Simulation summary

When the gas-phase dissociative electron attachment e⁻ + SiCl2(OtBu) → SiCl(OtBu)⁻ + Cl is calculated with PBE0-D3(BJ)//ωB97X-D3(BJ) (remark: not checked against measurements), the thermochemical threshold energy at 0 K is 2.39 eV.

We ran r2SCAN-D4//ωB97X-D3(BJ) on neutral loss of CO on electron ionization of gaseous RhBr(CO)3 (products: RhBr(CO)2⁺ + CO + 2 e⁻) (remark: not checked against measurements) and found that its thermochemical threshold energy at 0 K is 10.63 eV.

When the gas-phase ion-pair formation e⁻ + AlH2Me → AlH2⁺ + CH3⁻ + e⁻ is calculated with r2SCAN-D4//ωB97X-D3(BJ) (remark: not checked against measurements), the thermochemical threshold energy at 0 K is 10.64 eV.

When the gas-phase dissociative electron attachment e⁻ + NEt3 → CH3CH2N(CH2CH2)CH2CH3⁻ + H (parent molecule: triethylamine) is calculated with r2SCAN-D4//ωB97X-D3(BJ) (remark: not checked against measurements), the thermochemical threshold energy at 0 K is 3.89 eV.

When the InCl2⁺ + I + 2e⁻ channel in electron ionization of gaseous InCl2I is calculated with r2SCAN-D4//ωB97X-D3(BJ) (remark: not checked against measurements), the thermochemical threshold energy at 0 K is 10.80 eV.

When the gas-phase dissociative electron attachment e⁻ + MoO(NMe2)2 → Mo(NMe2)2⁻ + O is calculated with r2SCAN-D4//ωB97X-D3(BJ) (remark: not checked against measurements), the thermochemical threshold energy at 0 K is 6.53 eV.

We ran ωB97M-V//ωB97X-D3(BJ) on the gas-phase dissociative ionization e⁻ + GeMe3(OSiH3) → GeMe3 + SiH3O⁺ (rearranged) + 2 e⁻ (remark: not checked against measurements) and found that its thermochemical threshold energy at 0 K is 10.93 eV.

When the gas-phase dissociative ionization e⁻ + Zr(CF3)(OMe)3 → Zr(OMe)3 + CF3⁺ + 2 e⁻ is calculated with ωB97M-V//ωB97X-D3(BJ) (remark: not checked against measurements), the thermochemical threshold energy at 0 K is 12.24 eV.

When the gas-phase dissociative electron attachment e⁻ + In(CH2Ph)Cl2 → In(CH2Ph)Cl + Cl⁻ is calculated with r2SCAN-D4//ωB97X-D3(BJ) (remark: not checked against measurements), the thermochemical threshold energy at 0 K is 0.09 eV.

We ran B2GP-PLYP-D3(BJ)//ωB97X-D3(BJ) on electron-impact dissociative attachment of YFCl2 gas forming YCl2 and F⁻ (remark: not checked against measurements) and found that its thermochemical threshold energy at 0 K is 3.35 eV.

When the gas-phase dissociative electron attachment e⁻ + MoCl3(OMe) → MoCl3⁻ + OCH3 is calculated with B2GP-PLYP-D3(BJ)//ωB97X-D3(BJ) (remark: not checked against measurements), the thermochemical threshold energy at 0 K is 1.04 eV.

We ran r2SCAN-D4//ωB97X-D3(BJ) on the gas-phase ion-pair formation e⁻ + TiEtCl3 → TiCl3⁻ + C2H5⁺ + e⁻ (remark: not checked against measurements) and found that its thermochemical threshold energy at 0 K is 8.61 eV.

We ran ωB97M-V//ωB97X-D3(BJ) on the gas-phase dissociative ionization e⁻ + GaBr3(OMe2) → GaBr2(OMe2)⁺ + Br + 2 e⁻ (remark: not checked against measurements) and found that its thermochemical threshold energy at 0 K is 10.15 eV.

We ran PBE0-D3(BJ)//ωB97X-D3(BJ) on the GeF⁺ + O + 2e⁻ channel in electron ionization of gaseous GeOF (remark: not checked against measurements) and found that its thermochemical threshold energy at 0 K is 11.54 eV.

We ran r2SCAN-D4//ωB97X-D3(BJ) on the AsF2⁺ + Cl + 2e⁻ channel in electron ionization of gaseous AsF2Cl (remark: not checked against measurements) and found that its thermochemical threshold energy at 0 K is 12.68 eV.

When the gas-phase ion-pair formation e⁻ + Mo(C2Me2)(CO)4 → Mo(C2Me2)(CO)3⁻ + CO⁺ + e⁻ (C2Me2: 2-butyne) is calculated with B2GP-PLYP-D3(BJ)//ωB97X-D3(BJ) (remark: not checked against measurements), the thermochemical threshold energy at 0 K is 14.01 eV.